First-principles data

When the scandium gallium nitride Sc₄GaN₅ (space group I4/m) is calculated with hybrid DFT (HSE06), the calculated smallest direct gap is 2.434 eV.

We ran DFT (r2SCAN) on intermetallic MgAg₄Sn (space group F4̄3m) and found that its lowest optical phonon at the zone centre (negative if imaginary) is -47.39 cm⁻¹.